r²SCAN+rVV10 predicts that AcSAt (R-3m) has an energy above the convex hull of 19 meV/atom, a ρ_calc of 6.60 g cm⁻³ and a heat of formation with spin-orbit effects included of -2.060 eV per atom.
r2SCAN predicts that RbSrScF₆ (Imma) has an energy above the convex hull of 69 meV/atom, a cohesive energy E_c of 5.27 eV per atom and a ρ_calc of 3.48 g cm⁻³.